## In2Ga2BAs5 in C2, No. 5
HSE06 results
formation energy: -0.18 eV per atom

## Zr3Ir2RhIn3 in P-62m
r2SCAN results
formation energy: -0.76 eV per atom

## ordered In0.6Al0.4Sb0.6P0.4 in C2/m, No. 12
PBEsol results
formation energy: -0.06 eV per atom

## WTa2S2Se4 in Cm, No. 8
r²SCAN+D3(BJ) results
formation energy: -0.95 eV per atom